Task: estimate the r²SCAN+rVV10 result for the band of the Si-O stretch of OH bonded to Si (mixed with the bend of OH bonded to Si; motion of the slab's own bonds; 3 modes per cell) at the reacting site before the step O-H* + Mo(NtBu)2(NMe2)2 → O-Mo(NtBu)2(NMe2)* + HNMe2 on α-cristobalite SiO₂(101) slab bearing 4.9 single silanols (≡Si-OH) per square nanometer of surface (1.6 nm² cell) (remark: such values missed their lab check in r2SCAN+rVV10).
Answer: intensity-weighted mean harmonic frequency 913 cm^-1

Task: estimate the DFT (PBEsol) result for the band of the Si-Cl stretch of Cl bonded to Si (mixed with the motion of the slab's own bonds; one mode per cell) at the reacting site after the step BCl3(g) → BCl2* + Cl* (at the two atoms of one dimer (bare Si and bare Si)) on otherwise H-covered Si(001)-2×1 (2.4 nm² cell) (remark: the product may have lower forms).
Answer: harmonic frequency 515 cm^-1